Simulation summary

## MgZnSe2 (P-4m2), interstitial As, an ordered alloy
DD-RSH-CAM results
remark: the guest may have taken a host atom's site
distance from the As atom to its nearest neighbour, Se (charge +3): 2.39 Å
distance from the As atom to its nearest neighbour, Se (charge +2): 2.40 Å